DFT results

compound & symmetry & case & functional & remark & result \\
\hline
GaVS$_{4}$ & Pnc2, no. 30 & - & PET-OMAD-S (machine-learned potential) & - & volume per atom 17.1 Å³/atom \\
VMn$_{3}$Te$_{8}$ & R-3m, no. 166 & - & r2SCAN+rVV10 & - & total magnetic moment per atom 0.90 Bohr magnetons per atom \\
NaHgSe & C2/m, no. 12 & +1% uniaxial strain parallel to [001] & MACE-MPA-0 (machine-learned potential) & - & strain-induced change in total energy 0.012 meV per atom; uniaxial stress (tension positive) -0.024 GPa \\
MgNiGaO$_{4}$ & Imma, no. 74 & - & DFT-PBEsol & - & E$_{f}$ -1.82 eV atom⁻¹ \\
IrNi2Ge4 & R-3m & - & GAM & - & density of states N(E) averaged over approximately E$_{F}$ ± 0.2 eV 0.352 states/eV per atom \\
H$_{4}$MnAs$_{3}$NS$_{6}$ & R3, no. 146 & +1.5% isotropic strain within the (0001) plane & DFT-PBEsol & doubtful & m$_{h}$* (harmonic average over directions) 1.329 mₑ \\
Ge$_{5}$Si$_{5}$C$_{4}$ & R3m, no. 160 & at 8 gigapascals & DFT-r2SCAN & - & volume per atom 14.2 Å³/atom \\
C$_{10}$H$_{12}$N$_{4}$O$_{5}$Te & P1, no. 1 & - & rVV10 & without LO-TO splitting & highest Γ-point phonon frequency 3487 cm⁻¹ \\